{"formula": "alpha-gallium mononitride", "case": "complex of manganese at the gallium position and phosphorus at the nitrogen position (Mn_Ga–P_N), charge 0, spin 2, about C3v symmetry, nucleus: Ga with 4 N at 1.93 to 1.98 Å, 2.86 Å from the atom with the most spin, mean of 3 alike", "xc": "HSE06", "remark": "the isotropic part lacks core polarization", "principal value of A(⁶⁹Ga) closest to zero [MHz]": 5.10, "⁶⁹Ga principal hyperfine coupling constant (second largest in magnitude) [MHz]": 5.59, "principal value of A(⁶⁹Ga) with the greatest magnitude [MHz]": 7.38}